Simulation summary

aqueous reaction GeF3-NH2 + F⁻ (Ge–N cleavage, cluster model of an oxidized Ge nitride surface), associative pathway, 3 additional explicit waters, etchant concentration 1 mol/L / DLPNO-CCSD(T)/CBS//B3LYP-D4 plus ωB97M-V/SMD solvation (remark: this method missed its lab check) / Gibbs energy of the fourth transition state relative to the separated reactants (Ge-F forms, 25 °C): -14.5 kJ/mol / Gibbs energy of the fourth intermediate relative to the separated reactants (adduct, 25 °C): -84.0 kJ/mol / Gibbs energy of the fifth transition state relative to the separated reactants (Ge-N breaks, 25 °C): -18.4 kJ/mol / Gibbs energy of the product complex relative to the separated reactants (25 °C): -63.7 kJ/mol
alpha-quartz silica, sulfur-for-oxygen substitution neighboring a tin-for-silicon substitution, charge +1, spin 1/2, about C1 symmetry, nucleus: S with 1 Si at 2.17 Å and 1 Sn at 2.45 Å, part of the defect and with the most spin / HSE06 hybrid DFT (remark: the isotropic part lacks core polarization) / isotropic ³³S hyperfine coupling a: 19.7 MHz / axial ³³S hyperfine coupling b (A∥ = a + 2b): 83.5 MHz
ruthenium monosilicide (No. 221), tungsten-for-ruthenium substitution / optB86b-vdW on r2SCAN geometries (remark: not checked against measurements; may not be converged with the cell's size) / solution energy (against bulk W and bulk Ru): 1.35 eV
3C-silicon carbide, gold-for-carbon substitution, +2 charge state with 1 unpaired e⁻, excluding scattering by free carriers / r2SCAN + T-matrix and Boltzmann transport (remark: this method missed its lab check on dopants that give free carriers; the defect's scattering is probably a little low; leaves out scattering by the defect's spin or reorientation; may not be converged in the phonon mesh; rough, as its electronic state depends on the k-points; its structure depends on the supercell's size) / lattice thermal conductivity at 300 K (1e17 defects/cm³): 501 W/(m K) / lattice thermal conductivity at 300 K (1e18 defects/cm³): 472 W/(m K) / lattice thermal conductivity at 300 K (1e19 defects/cm³): 348 W/(m K) / lattice thermal conductivity at 300 K (1e20 defects/cm³): 133 W/(m K)
hydroxylated monoclinic ZrO2(001), with 7.5 bridging OH per nm², after adsorbing 7.5 HF per nm², 1.07 nm² cell / r2SCAN+rVV10 (remark: a rebuilt layer, which a real surface needn't reach) / number of broken back bonds in the cell: 4
GaAlAs2 (P-4m2) doped with sulfur to 6.8×10²⁰ cm⁻³ (3.12% of the arsenic sites), long-range-ordered alloy, regularly spaced neutral dopants, constrained to the pristine r2SCAN cell, no SO coupling / HSE06 on r2SCAN geometries (remark: not checked against measurements) / shift on doping of the lowest level into which the conduction band edge splits: -0.264 eV / spectral weight of the lowest level into which the conduction band edge splits: 27 % / shift on doping of the second-lowest level into which the conduction band edge splits: -0.048 eV / spectral weight of the second-lowest level into which the conduction band edge splits: 49 % / shift on doping of the third-lowest level into which the conduction band edge splits: 0.012 eV / spectral weight of the third-lowest level into which the conduction band edge splits: 19 %
initially clean Ru(0001) surface with Cl at a coverage of 1.3 × 10¹⁴ cm⁻², recoil ejection of RuCl from the surface, kick along the outward normal to the group fragment of 1 Ru and 1 Cl as a whole with ligands that it shared with its neighbours, which has 9 Ru-Ru and 2 Cl-Ru bonds to the surface and whose Ru lies 1.95 Å below the highest atom, 0.76 nm² cell at 0 K / PBEsol on r2SCAN geometries (remark: the same calculation in r2SCAN missed its lab check on differences between elements' cohesive energies) / frozen-atom removal energy (to take neutral fragment of 1 Ru and 1 Cl far away with every atom frozen): 10.28 eV
gaseous NiPr, name: isopropylnitrene / binary-encounter-Bethe (BEB) theory on G0W0 levels//ωB97X-D3(BJ) (remark: not checked against measurements) / electron energy at the peak of the ionization cross section: 77 eV